At the DFT-LDA level, a sheet of HfSeTe [P3m1] (2 layers) (remark: doubtful) shows a vacuum work function of 5.13 eV.

At the RPBE level, a (10-10) slab of titanium (Ti) [No. 191] (12.9 Å film) shows a vacuum work function of 3.49 eV. When Ti (P63/mmc) is measured, the work function is 4.3 eV (typical literature value).

At the GGA-PBEsol level, a (101) film of MnFe (about 8 Å thick ({111} on the underlying cubic axes), with Co for the outermost Mn) (remark: doubtful: the cells may be in different spin or electronic states, so their differences needn't come from the stated change) shows a vacuum work function of 5.15 eV.

According to GGA-PBEsol, a (010) slab of TaWSi<sub>4</sub> [No. 65] (12.0 Å film) has a vacuum work function of 4.32 eV.

According to GGA-PBEsol, the (001) surface of rock-salt ThN [Fm-3m] (7.7 Å film) has a vacuum work function of 2.17 eV. When ThN (Fm-3m) is measured, the work function is 3.1 eV.

According to DFT-LDA, a freestanding sheet of nickel monoselenide (NiSe) [No. 129] (2 layers) has a vacuum work function of 4.82 eV.

At the optB88-vdW level, a (11-20) slab of IrNi<sub>3</sub> [No. 166] (5.2 Å film) shows a vacuum work function of 4.73 eV.

According to GGA-PBE, a (100) slab of CaBe2Ge2-type LaNi<sub>2</sub>As<sub>2</sub> (8.5 Å film) has a vacuum work function of 3.99 eV.